{"compound": "O2Sn", "space_group": "#60", "method": "GW (G0W0 from r2SCAN)", "theoretical VBM–CBM gap [eV]": 3.47, "expt.": "O2Sn (rutile, P42/mnm): band gap 3.59 eV"}
{"compound": "Ni4Sc3", "space_group": "#148", "method": "r2SCAN meta-GGA", "theoretical VBM–CBM gap [eV]": 0.00}
{"compound": "IrO6OsTl", "space_group": "#74", "method": "r2SCAN meta-GGA", "theoretical VBM–CBM gap [eV]": 0.00}
{"compound": "CrF6K2Na", "space_group": "#225", "method": "HSE06 hybrid DFT", "theoretical VBM–CBM gap [eV]": 5.89}
{"compound": "Fr2Ga9K", "space_group": "#119", "method": "r2SCAN meta-GGA", "theoretical VBM–CBM gap [eV]": 0.34}
{"compound": "Cs3Hg2RbSn2", "space_group": "#6", "method": "HSE06 hybrid DFT", "theoretical VBM–CBM gap [eV]": 0.71}
{"compound": "CrLi4MoO6", "space_group": "#5", "method": "HSE06 hybrid DFT", "theoretical VBM–CBM gap [eV]": 2.03}
{"compound": "Hf3Ni3Sb4", "space_group": "#220", "method": "HSE06 hybrid DFT", "theoretical VBM–CBM gap [eV]": 0.77}
{"compound": "ErIn2Se4Sm", "space_group": "#10", "method": "HSE06 hybrid DFT", "remark": "4f levels left out", "theoretical VBM–CBM gap [eV]": 0.98}
{"compound": "Ca3NpO6", "space_group": "#148", "method": "r2SCAN+U", "theoretical VBM–CBM gap [eV]": 3.10}
{"compound": "Ba2CuF14Mn2", "space_group": "#15", "method": "HSE06 hybrid DFT", "theoretical VBM–CBM gap [eV]": 3.83}
{"compound": "K3S6TmY2", "space_group": "#12", "method": "HSE06 hybrid DFT", "remark": "4f levels left out", "theoretical VBM–CBM gap [eV]": 3.28}
{"compound": "MoOCl3", "space_group": "P21/c", "method": "r2SCAN+U+rVV10", "theoretical VBM–CBM gap [eV]": 2.53}
{"compound": "Ba2N3Ru", "space_group": "#64", "method": "HSE06 hybrid DFT", "theoretical VBM–CBM gap [eV]": 0.00}
{"compound": "KNaCmTaO5", "space_group": "#129", "method": "HSE06 hybrid DFT", "theoretical VBM–CBM gap [eV]": 4.31}
{"compound": "K3LiS8U3", "space_group": "#166", "method": "HSE06 hybrid DFT", "theoretical VBM–CBM gap [eV]": 2.34}
{"compound": "ZrCoCuSi2", "space_group": "I-4m2", "method": "HSE06 hybrid DFT", "theoretical VBM–CBM gap [eV]": 0.00}
{"compound": "(NH4)2S2O8", "space_group": "P21/c", "method": "HSE06 hybrid DFT", "theoretical VBM–CBM gap [eV]": 6.30}
{"compound": "NSbSc4Sn", "space_group": "#63", "method": "r2SCAN meta-GGA", "theoretical VBM–CBM gap [eV]": 0.00}
{"compound": "Ag3Cl8Nb", "space_group": "#21", "method": "HSE06 hybrid DFT", "theoretical VBM–CBM gap [eV]": 1.95}
{"compound": "Ce3IS8Si2", "space_group": "#15", "method": "HSE06 hybrid DFT", "theoretical VBM–CBM gap [eV]": 3.54, "expt.": "band gap 2.92 eV (monoclinic)"}
{"compound": "GeNbNi6", "space_group": "#187", "method": "r2SCAN meta-GGA", "theoretical VBM–CBM gap [eV]": 0.00}
{"compound": "AlNi6Zr", "space_group": "#123", "method": "r2SCAN meta-GGA", "theoretical VBM–CBM gap [eV]": 0.00}
{"compound": "BaCaO3Zn", "space_group": "#63", "method": "HSE06 hybrid DFT", "theoretical VBM–CBM gap [eV]": 4.36}